First-principles data

r²SCAN run on a Ga dangling bond (backed by three N) with Si in place of the Ga near the interface of SiO2 on the polar faces of Al0.25Ga0.75N, 0.6 Å into the Al0.25Ga0.75N from interface 1, the metal face, (0001), of Al0.25Ga0.75N against SiO2 (remark: one site in one model; one charge is only metastable; the defect moves or rebonds away from this site; the carrier is trapped on other atoms nearby; the same calculation in HSE06 missed its lab check) finished: (0/-2) charge transition level above the VBM of Al0.25Ga0.75N = 3.44 eV, (-1/-2) charge transition level above the VBM of Al0.25Ga0.75N = 3.49 eV
r²SCAN run on an Al vacancy near the interface of Al2O3 on Al0.25Ga0.75N(0001), 0.8 Å into the Al0.25Ga0.75N from interface 1, the Ga face, (0001), of Al0.25Ga0.75N against Al2O3, at a site bonded to 3 N + 1 O (remark: one site in one model; includes a wider rearrangement of the stack; not converged with the cell's size; the same calculation in HSE06 missed its lab check) finished: (+2/+1) charge transition level above the VBM of Al0.25Ga0.75N = 1.13 eV, (+1/-1) charge transition level above the VBM of Al0.25Ga0.75N = 1.13 eV
TASK run on an Al vacancy near the interface of Si3N4 on the polar faces of Al0.25Ga0.75N, 1.4 Å into the Al0.25Ga0.75N from interface 2, the N face, (000-1), of Al0.25Ga0.75N against Si3N4, at a site bonded to 4 N (remark: one site in one model; a metastable level in HSE06; includes a wider rearrangement of the stack; not converged with the cell's size; the same calculation in HSE06 missed its lab check) finished: (+1/-2) charge transition level above the VBM of Al0.25Ga0.75N = 1.18 eV